Q: What does CCSD(T)//ωB97X-D3(BJ) give for the gas-phase dissociation ZrBr2 → ZrBr + Br (remark: not checked against measurements; a ground state's spin is unsure)?
A: The D_0 is 4.78 eV.

Task: estimate the B3LYP-D4/C-PCM result for the first intermediate in the aqueous cleavage of the Ge-Ge bond of Ge(SiH3)2(OH)-GeH3 (a cluster model of SiGe) by water (3 further explicit waters, in pure water, associative path; at this point: adduct).
Answer: distance between the central Ge and the leaving Ge 2.627 Å

Task: estimate the r2SCAN+rVV10 result for ZrO2 + 6.25 at.% Sb (cation basis), orthorhombic Pbca, antipolar, with 1.56% of O sites empty to balance the dopant charge (0 GPa, Zr30Sb2O63 quasirandom supercell, single configuration) (remark: not checked against measurements).
Answer: relative energy (polar Pca2_1 phase = 0) -2.1 meV per formula unit

Task: estimate the CCSD(T)//ωB97X-D3(BJ) result for gaseous AlF(NH2) (name: amidofluoroaluminium) (remark: not checked against measurements).
Answer: vertical ionization potential 8.54 eV, AIE 7.59 eV, EA_vert 1.20 eV, AEA 1.48 eV and vertical detachment energy of the anion 1.77 eV

Q: What does PBEsol on rescaled r2SCAN geometries give for the N-O interstitial pair in metallic rhodium (Rh) [Fm-3m] (pair at 4.14 Å in a cell of 108 lattice sites, no bridging host atoms, 6 Rh in the first shell of N, 4 in that of O) (remark: not checked against measurements)?
A: The E_bind (> 0 attractive, < 0 repulsive) is 0.041 eV.

Q: What does HSE06 ΔSCF give for an O atom (bonded to 1 Si at 1.60 Å and 1 Hf at 1.94 Å with an angle of 142°; 3.3 Å from the defect's centre; 1.3 Å into the amorphous SiO2 from the SiO2/HfO2 interface nearest the channel's lower face) at interstitial H (charge -1; 2.3 Å into the amorphous SiO2 from the SiO2/HfO2 interface nearest the channel's lower face) in a stack of HfO2-on-SiO2 dielectric stack on the (110) surface of silicon (remark: atoms' shifts narrowly missed their lab check; one small model of the interface; a bond of the stack has broken)?
A: The O 1s core-level shift (CLS) referenced to the same atom in the defect-free cell is -0.16 eV.

Q: What does HSE06 on r2SCAN geometries give for the metal atom (of those within 4 Å) whose 1s level changes most at interstitial H (charge +1) in amorphous In-Zn oxide (In:Zn = 1:3) (remark: such values missed their lab check; a learned potential made the glass; some sites include a lasting rearrangement of the glass)?
A: The absolute ⁶⁷Zn C_Q (mean of 15 sites where that metal is Zn) is 25.3 MHz, the smallest absolute ⁶⁷Zn NQCC (C_Q) of 15 sites with Zn in that position is 7.8 MHz, the greatest magnitude of C_Q = e²qQ/h for ⁶⁷Zn among 15 sites where the species is Zn is 42.6 MHz and the 1σ scatter of absolute ⁶⁷Zn C_Q values over 15 sites occupied by Zn is 11.1 MHz.

Q: What does HISS give for F on O's site in amorphous In-Ga-Zn oxide (In:Ga:Zn = 1:3:6) (mean over sites, Fermi level at the conduction band minimum, against ½F2 and ½O2) (remark: a learned potential made the glass; not checked against measurements)?
A: The formation energy of the defect in the +1 charge state is -0.16 eV.

Q: What does HSE06-D3(BJ)//r2SCAN+rVV10 give for the reaction Zn(hfac)* + F* → Zn vacancy + ZnF(hfac)(g) at a top Zn atom (originally bonded to 5 F) on ZnF2 surface with (110) orientation (1.65 nm² surface cell) (remark: not checked against measurements)?
A: The desorption energy of the etching product is 3.45 eV.

Q: What does r2SCAN+rVV10 give for layered hexagonal (held flat) GaN with Hf on 18.8% of the cation sites and compensating vacancies on 6.25% of the cation sites (stress-free, one quasi-random Ga36Hf9N48 cell) (remark: not checked against measurements)?
A: The a is 3.386 Å and the unit-cell edge c is 4.642 Å.

Q: What does ωB97X-D3(BJ) give for the gas-phase oxidative addition CoCp(CO) + Si2H6 → Co(SiH3)2Cp(CO)?
A: The Co Hirshfeld charge (first reactant) is 0.15 e, the length of the reacting Si–Si bond in the second reactant is 2.33 Å, the Mayer bond index of the reacting Si–Si bond of the second reactant is 0.95 and the partial atomic charge (Hirshfeld) on the reacting silicon of the second reactant is 0.2 e.

Task: estimate the transition-state theory on HSE06-D3(BJ)//r2SCAN+rVV10 result for the reaction benzaldehyde → benzaldehyde* (bound by its C and its O) on amorphous HfO2 with 6.7 OH per nm² (1.19 nm² cell, gas at 10 Pa) (remark: r2SCAN+rVV10 missed its lab check on sticking probabilities; one patch of a glass that a learned potential made; the product can fall back, so it assumes a further step that takes 1 s).
Answer: lg(r_net / s⁻¹) per site, competing pathways excluded, T = 150 °C -6.0, lg(r_net / s⁻¹) per site, competing pathways excluded, T = 250 °C -5.9, lg(r_net / s⁻¹) per site, competing pathways excluded, T = 350 °C -7.3 and lg(r_net / s⁻¹) per site, competing pathways excluded, T = 450 °C -8.3

Q: What does r²SCAN give for an O vacancy (charge +1; the missing O was bonded to 3 In and 1 Zn; nearest metals In at 1.8 Å, Zn at 1.9 Å, In at 2.5 Å, In at 2.6 Å and Ga at 3.5 Å) in glassy InGaZnO4 (remark: not checked against measurements; a learned potential made the glass; this form is never the stable one in HSE06)?
A: The RMS field spread σB of the whole In, Ga and H EPR hyperfine pattern about its center of gravity is 304.3 mT, the square root of the second central moment of the full EPR spectrum due to In, Ga and H hyperfine interactions without the nucleus contributing most is 5.6 mT and the participation ratio P of the spin distribution (~170-atom cell, whole cell = 1) is 0.044.

Q: What does r2SCAN ΔSCF give for interstitial O next to interstitial O in bixbyite In2O3 [Ia-3] (charge -2, atom: In with 7 O at 2.14 to 2.27 Å, 2.1 Å from the defect) (remark: such values missed their lab check, which had only other elements)?
A: The indium 3d core-electron binding energy minus its value at the same site in the defect-free lattice is -0.44 eV, the In 3d core-level binding energy shift relative to the average over In sites in the perfect crystal is -0.42 eV, the initial-state In 3d binding-energy shift with respect to the corresponding site in the pristine crystal is -0.48 eV and the core-hole screening component of the indium 3d XPS chemical shift vs. the same crystallographic site in the defect-free crystal is 0.04 eV.

Q: What does optB88-vdW//rev-vdW-DF2 give for the reaction Ru(Me-amd)(CO)2* → Ru(CO)2* + Me-amd* on Ru(0001) (Me-amd: N,N'-dimethylacetamidinate) (remark: this method puts whole depositions too far uphill)?
A: The reaction energy relative to isolated adsorbed species, without coadsorbate interactions is 0.16 eV.

Q: What does rev-vdW-DF2//r2SCAN+rVV10 give for the removal of one surface atom as SiBr(g) on Br-exchanged Si(100)-(2×1):H (one H per dimer atom) with 1.7 H per nm² converted to Br (1.18 nm² surface cell) (remark: not checked against measurements; an upper bound)?
A: The energy required for removal at the least strongly held site found, any ligands being taken from the surface is 5.92 eV.